compound, symmetry, case, theory, adsorption energy of OH by HSE06+D4 [eV]
orthorhombic Y2W3O12, Pbcn, (100) surface, the study of adsorption in HSE06+D4 (starting from r2SCAN's structures), 2.10
(001)-oriented ordered Hf0.5Zr2Ti0.5Si2 surface, #83, -, the study of adsorption in HSE06+D4 (starting from r2SCAN's structures), -2.664
(110)-oriented PX-phase lead titanate surface, -, -, the study of adsorption in HSE06+D4 (starting from r2SCAN's structures), 1.876
(10-10)-oriented Li2Fe3SbO8 surface, #186, -, the study of adsorption in HSE06+D4 (starting from r2SCAN's structures), 1.407
(10-10)-oriented AlGeO3 surface, #162, -, the study of adsorption in HSE06+D4 (starting from r2SCAN's structures), 1.45
Zn3(AsO4)2, P21/c, (011) surface, the study of adsorption in HSE06+D4 (starting from r2SCAN's structures), 1.99
(001)-oriented HfV2O6 surface, #12, -, the study of adsorption in HSE06+D4 (starting from r2SCAN's structures), 0.00
(001)-oriented Sn3WO6 surface, #15, -, the study of adsorption in HSE06+D4 (starting from r2SCAN's structures), 0.86